Simulation summary

crystal	space group	case	theory	remark	result	experiment
RhNiAl2	P4/mmm	Pt incorporated on the Rh sublattice (Pt_Rh) (next to 8 Al and 6 Ni), 8.33% Pt	DFT (r2SCAN)	-	lattice constant a 4.066 Å; lattice constant c 9.191 Å; mean distance from the doped site to its 14 nearest neighbours 2.728 Å; change in volume per atom 0.349 %	-
lithium zinc germanate	Pmn2_1	(010)-oriented surface, 11.0 Å film	HISS	-	electron affinity 1.94 eV	-
AgNi2IO6	R3	neutral antisite Ni on the Ag sublattice (Ni_Ag), 40-atom cell	B1WC	doubtful	calculated widest gap near the Fermi level 0.298 eV; calculated gap between filled and empty levels 0.000 eV; net spin moment of the cell 9 μB; largest spin moment on one atom 1.659 μB	-
Ag2CuAl4	Imm2	(010)-oriented surface, 9.6 Å film	DFT (LDA)	doubtful: it includes the strain energy of another functional's geometry	surface energy 1.34 J/m2	-
HgZn5S4Se2	P3m1	-	r2SCAN+rVV10	-	calculated widest gap near the Fermi level 1.188 eV; calculated gap between filled and empty levels 1.188 eV	-
ytterbium dialuminide	Fd-3m	Ni incorporated on the Al sublattice (Ni_Al), 1 in 16	BEEF-vdW	doubtful: it includes the strain energy of another functional's geometry	substitution energy -0.23 eV	-
Sr2Rh2Ga3	C2/m	Ru substituting for Rh, 1 in 8	HSEsol	doubtful: the cells may differ in a second way, such as a distortion that only some of them made, so their differences needn't come from the stated change	density of states within about 0.4 eV of the Fermi level 0.313 states/eV per atom	-
TaNiB	Cmcm	(001) surface, 6.1 Å film	WC	-	work function 4.49 eV	-
InGa5AlSb7	Cm	neutral Ga vacancy (V_Ga) (site 3 of 5), 28-atom cell, from the pure elements	MACE-MPA-0 (machine-learned potential)	-	formation energy 1.35 eV	-
Na2GeSe3	P2_1/c	-	DFT (LDA)	doubtful: it includes the strain energy of another functional's geometry	formation energy -0.71 eV/atom	-
Li3PrSb2	P-3m1	-	WC	-	density of states within about 0.2 eV of the Fermi level 2.721 states/eV per atom; spin polarisation near the Fermi level 99.55 %; largest spin moment on one atom 2.087 μB	-
ilmenite cadmium metastannate	R-3	Bi incorporated on the Sn sublattice (Bi_Sn), 1 in 8	hybrid DFT (HSE06)	-	calculated widest gap near the Fermi level 1.205 eV; calculated gap between filled and empty levels 0.255 eV; net spin moment of the cell 1 μB; largest spin moment on one atom 0.161 μB	undoped CdSnO3 (ilmenite, R-3): band gap 3.07 eV